GeMo3C3Sn [P3m1], at 10 GPa / GGA-PBE / relative volume variation: -6.999 %
Ba3ZrTi2O9 [P4mm], at 15 GPa / GGA-PBEsol / relative volume variation: -7.283 %
W3MoO12 [P4/mmm, #123], at 6 GPa / LDA / relative volume variation: -2.229 %
Zr2CS MAX phase, at 7.5 GPa / GGA-PBEsol / relative volume variation: -3.750 %
MoN [P63/mmc, #194], at 8 GPa / GGA-PBE / relative volume variation: -2.161 %
MgGaAlSe4 [I-4], at 2 GPa / r²SCAN / relative volume variation: -4.659 %
AgBiNCl [R3m], at 1.5 GPa / rev-vdW-DF2 / relative volume variation: -2.092 %
PbSiCTe [R3m, #160], at 3 GPa / r²SCAN+rVV10 / relative volume variation: -8.893 %
1T-HfSe2 [P-3m1], at 1 GPa / r²SCAN+D3(BJ) / relative volume variation: -3.000 %
Sc2TaNbN4 [P3m1, #156], at 2.5 GPa / GGA-PBE / relative volume variation: -0.934 %
In2AlAs2Sb [P3m1, #156], at 6 GPa / GGA-PBEsol / relative volume variation: -8.697 %
SrScCu10 [P6/mmm, #191], at 4 GPa / GGA-PBE / relative volume variation: -3.782 %
Si2CGe [P3m1, #156], at 4 GPa / LDA / relative volume variation: -4.204 %
Ta3W2C5 [R-3m, #166], at 6 GPa / r²SCAN / relative volume variation: -1.626 %
TaVS5 [I4mm, #107], at 0.5 GPa / GGA-PBE / relative volume variation: -0.945 %
β-Si3N4 [P63/m], at 8 GPa / GGA-PBE / relative volume variation: -3.159 %
K2CdHgCl6 [P4/mmm, #123], at 1.5 GPa / GGA-PBEsol / relative volume variation: -3.818 %
Zr3Al3C5 [P63/mmc, #194], at 3 GPa / r²SCAN / relative volume variation: -1.405 %
Mg2TiSiO6 [R3, #146], at 6 GPa / GGA-PBE / relative volume variation: -3.204 %
Sr2BiNbO6 [P4/mmm, #123], at 20 GPa / GGA-PBE / relative volume variation: -12.16 %
InAl4Sb5 [R3m, #160], at 3 GPa / r²SCAN / relative volume variation: -4.909 %
Ag2Cu2PF [P4mm, #99], at 20 GPa / LDA / relative volume variation: -17.05 %
La2RuAlO6 [P4/mmm], at 9 GPa / GGA-PBEsol / relative volume variation: -3.843 %
Nd2NiO4 [I4/mmm, #139], at 9 GPa / GGA-PBE (remark: not the ground state) / relative volume variation: -5.132 %